Simulation summary

formula, symmetry, system, functional, remark, result
Tl2K2SeS, Pmc21, 1 + 1 superlattice, r2SCAN, -, hole effective mass mh* harmonically averaged over directions 1.523 mₑ
Sr2BaTeSeS, P1, 1/1 SL, r2SCAN, -, hole effective mass mh* harmonically averaged over directions 0.544 mₑ
MgCaSrH6, P-3m1, 2/2 SL, LMBJ, -, hole effective mass mh* harmonically averaged over directions 0.679 mₑ
BiSr2Br, R-3m, -, mBEEF, -, hole effective mass mh* harmonically averaged over directions 0.458 mₑ
MgSrBa2S4, P2/m, -, HSE06, -, hole effective mass mh* harmonically averaged over directions 0.568 mₑ
Ga3In3P4As2, C222, 1/1 SL, TASK, -, hole effective mass mh* harmonically averaged over directions 0.203 mₑ
Sr2H2O2ClBr, P3m1, -, TASK, -, hole effective mass mh* harmonically averaged over directions 1.738 mₑ; median energy of optical transitions 12.38 eV
NbTaBi2O8, P2, 1/1 SL, mTASK, -, hole effective mass mh* harmonically averaged over directions 0.842 mₑ
Sn2Ir2SeS, P-1, 4/4 SL, r2SCAN, -, hole effective mass mh* harmonically averaged over directions 0.377 mₑ
AgKRbP, Ama2, -, r2SCAN, doubtful: two programs disagree under PBEsol, hole effective mass mh* harmonically averaged over directions 2.423 mₑ
CsHTe, P2_1/m, -, r2SCAN, -, hole effective mass mh* harmonically averaged over directions 0.847 mₑ
GaAlRe2Si2, P4mm, 1/1 SL, r2SCAN, doubtful, hole effective mass mh* harmonically averaged over directions 0.251 mₑ
RbCsH2Te2, Pm, 1/1 SL, LDA, -, hole effective mass mh* harmonically averaged over directions 0.704 mₑ
AuAgSr4O4F2, C2/m, -, PBEsol, doubtful, hole effective mass mh* harmonically averaged over directions 7.432 mₑ
SnGaBaH, P3m1, -, HSE06, -, hole effective mass mh* harmonically averaged over directions 0.090 mₑ
CaSrO2, R-3m, 2/2 SL, MVS, -, hole effective mass mh* harmonically averaged over directions 1.054 mₑ
Sr2BaTeSe2, Cc, -, HSE06, -, hole effective mass mh* harmonically averaged over directions 0.435 mₑ
RbCuC2, P42/mmc, -, r2SCAN, doubtful, hole effective mass mh* harmonically averaged over directions 1.078 mₑ
SiGeS4, I-4, 1/1 SL, optB88-vdW, doubtful: it relaxed to a cell whose proportions differ from the given one's by over 8%, hole effective mass mh* harmonically averaged over directions 1.181 mₑ; Hill-averaged shear modulus GH 19.75 GPa; isotropic Young's modulus in the Voigt–Reuss–Hill (VRH) scheme 48.64 GPa; highest phonon frequency at q = 0 for the cell used in the calculation 503.8 1/cm; Poisson's ratio (Voigt–Reuss–Hill average) 0.231; longitudinal sound speed in the polycrystalline material 4.515 km/s
LaCl2I, P2_1/m, -, r2SCAN, doubtful, hole effective mass mh* harmonically averaged over directions 1.534 mₑ
Rb2CuP, Cmcm, -, PBEsol, -, hole effective mass mh* harmonically averaged over directions 1.510 mₑ
HgMgS2, I-42d, -, SOGGA, -, hole effective mass mh* harmonically averaged over directions 0.461 mₑ
RhCsS2, R-3m, -, HSE06, -, hole effective mass mh* harmonically averaged over directions 0.946 mₑ
KRbH2S2O6, P-1, 2/2 SL, r2SCAN, doubtful, hole effective mass mh* harmonically averaged over directions 4.890 mₑ